r²SCAN run on Ba2RhN2 [I4/mmm, No. 139] finished: luminous transmittance of a 10 nm thick film = 50 %
r2SCAN+rVV10 run on Ba2IrSnN [P4/mmm, No. 123] finished: luminous transmittance of a 10 nm thick film = 49 %
r2SCAN+rVV10 run on CaAs [P6_3/mmc, No. 194] finished: luminous transmittance of a 10 nm thick film = 62 %
r²SCAN run on CaAu2Zn2Ga [P-3m1] finished: luminous transmittance of a 10 nm thick film = 19 %
r2SCAN+rVV10 run on Sr2IrSbN [P4/mmm, No. 123] finished: luminous transmittance of a 10 nm thick film = 48 %
r2SCAN+U run on MnIO2 [R-3m, No. 166] finished: luminous transmittance of a 10 nm thick film = 71 %
r2SCAN+rVV10 run on MgXe2 [P4/nmm, No. 129] finished: luminous transmittance of a 10 nm thick film = 82 %
r²SCAN run on AlSnS2 [R-3m, No. 166] finished: luminous transmittance of a 10 nm thick film = 48 %
r2SCAN+rVV10 run on RbZr2Se6 [Immm, No. 71] finished: luminous transmittance of a 10 nm thick film = 55 %
r2SCAN+rVV10 run on CaLaSb4 [Cmmm, No. 65] finished: luminous transmittance of a 10 nm thick film = 34 %
r2SCAN+rVV10 run on ThTe2Cl2 [C2/m] finished: luminous transmittance of a 10 nm thick film = 61 %
r²SCAN run on Sc4GeN2S [P-6m2, No. 187] finished: luminous transmittance of a 10 nm thick film = 37 %
r²SCAN run on SrAg2O3 [Pmmn] finished: luminous transmittance of a 10 nm thick film = 58 %
r²SCAN run on LaSiP [Cmcm, No. 63] finished: luminous transmittance of a 10 nm thick film = 46 %
r²SCAN run on Pt2AuZn4 [Cmmm, No. 65] finished: luminous transmittance of a 10 nm thick film = 31 %
r2SCAN+rVV10 run on BaSnSb [P-6m2] finished: luminous transmittance of a 10 nm thick film = 38 %
r²SCAN run on LaCu2As2O4Te2 [C2/m, No. 12] finished: luminous transmittance of a 10 nm thick film = 56 %
r²SCAN run on YIrP [P6_3/mmc, No. 194] finished: luminous transmittance of a 10 nm thick film = 42 %
r²SCAN run on Pt7Zn12 [Pbam, No. 55] finished: luminous transmittance of a 10 nm thick film = 35 %
r²SCAN run on MgHfNb2N4 [P2/m, No. 10] finished: luminous transmittance of a 10 nm thick film = 58 %
r²SCAN run on CrSnSeF2 [P4/mmm, No. 123] finished: luminous transmittance of a 10 nm thick film = 36 %
r²SCAN run on CaIrN [P4_2/mmc, No. 131] finished: luminous transmittance of a 10 nm thick film = 47 %
r2SCAN+rVV10 run on SrCuAgSb2 [I-4m2, No. 119] finished: luminous transmittance of a 10 nm thick film = 32 %
r²SCAN run on LaZn2AsN [Cmcm] finished: luminous transmittance of a 10 nm thick film = 43 %
r2SCAN+rVV10 run on TaSbSe4 [C2/m, No. 12] finished: luminous transmittance of a 10 nm thick film = 45 %
r2SCAN+rVV10 run on BaBiP [Cmcm, No. 63] finished: luminous transmittance of a 10 nm thick film = 56 %
r2SCAN+rVV10 run on AgI2Br4 [P1, No. 1] finished: luminous transmittance of a 10 nm thick film = 73 %
r2SCAN+rVV10 run on Te [Pnnm, No. 58] finished: luminous transmittance of a 10 nm thick film = 19 %